Calculated properties

CaCoNiSi$_{2}$ (calcium cobalt nickel silicide) (space group No. 119), in the unit cell of CaCoNiGe$_{2}$ by PBEsol → magnetization M 0.11 Bohr magnetons per atom
VPtTe$_{4}$ (vanadium platinum telluride) (space group No. 10) by vdW-DF2 → magnetization M 0.26 Bohr magnetons per atom